## gas-phase dissociative ionization e⁻ + ZnEt(OSiH3) → ZnEt⁺ + SiH3O + 2 e⁻
ωB97M-V//ωB97X-D3(BJ) results
remark: not checked against measurements
thermochemical threshold energy at 0 K: 11.58 eV

## dissociative electron attachment to gas-phase GaF3(C2H4) giving GaF2(C2H4)⁻ (a weakly bound complex of fragments) + F
B2GP-PLYP-D3(BJ)//ωB97X-D3(BJ) results
remark: not checked against measurements
thermochemical threshold energy at 0 K: 2.77 eV

## reaction SiHClBrI(g) + e⁻ → SiHClBr⁻(g) + I(g)
ωB97M-V//ωB97X-D3(BJ) results
remark: not checked against measurements
thermochemical threshold energy at 0 K: 0.54 eV

## the gas-phase ion-pair formation e⁻ + HfF(OH)3 → Hf(OH)3⁺ + F⁻ + e⁻
r2SCAN-D4//ωB97X-D3(BJ) results
remark: not checked against measurements
thermochemical threshold energy at 0 K: 10.06 eV

## dissociative electron ionisation of isolated MoH(CO)4 (products: MoH(CO)3, CO⁺, 2 e⁻)
PBE0-D3(BJ)//ωB97X-D3(BJ) results
remark: not checked against measurements
thermochemical threshold energy at 0 K: 15.64 eV

## the gas-phase dissociative electron attachment e⁻ + RhMeF → RhF⁻ + CH3
ωB97M-V//ωB97X-D3(BJ) results
remark: not checked against measurements; a ground state's spin is unsure
thermochemical threshold energy at 0 K: 1.01 eV

## gas-phase ion-pair formation e⁻ + Si(O)MeF → SiOF⁻ + CH3⁺ + e⁻
B2GP-PLYP-D3(BJ)//ωB97X-D3(BJ) results
remark: not checked against measurements
thermochemical threshold energy at 0 K: 10.62 eV

## gas-phase dissociative ionization e⁻ + BCl(OEt) → B(OEt) + Cl⁺ + 2 e⁻
B2GP-PLYP-D3(BJ)//ωB97X-D3(BJ) results
remark: not checked against measurements
thermochemical threshold energy at 0 K: 16.07 eV

## gas-phase dissociative ionization e⁻ + SnMeF3 → SnMeF2 + F⁺ + 2 e⁻
r2SCAN-D4//ωB97X-D3(BJ) results
remark: not checked against measurements
thermochemical threshold energy at 0 K: 22.32 eV

## gas-phase ion-pair dissociation e⁻ + MoHF4 → MoF4⁺ + H⁻ + e⁻
r2SCAN-D4//ωB97X-D3(BJ) results
remark: not checked against measurements
thermochemical threshold energy at 0 K: 10.45 eV

## ionizing electron–LaO(OH) collision in the gas phase that yields the LaO cation, a neutral OH fragment and 2 free electrons
ωB97M-V//ωB97X-D3(BJ) results
remark: not checked against measurements
thermochemical threshold energy at 0 K: 9.91 eV

## the gas-phase ion-pair formation e⁻ + InMe2Br → InMe2⁺ + Br⁻ + e⁻
CCSD(T)//ωB97X-D3(BJ) results
remark: not checked against measurements
thermochemical threshold energy at 0 K: 6.39 eV